{"compound": "wurtzite AlN co-doped with Ca (8.33% of cation sites) and Sn (8.33% of cation sites)", "system": "unstressed, disorder represented by a single Al₄₀Ca₄Sn₄N₄₈ quasirandom cell", "method": "DFT (r2SCAN)", "remark": "the same calculation in r2SCAN+rVV10 missed its lab check", "optical permittivity perpendicular to c": 4.55, "optical permittivity along c": 4.75}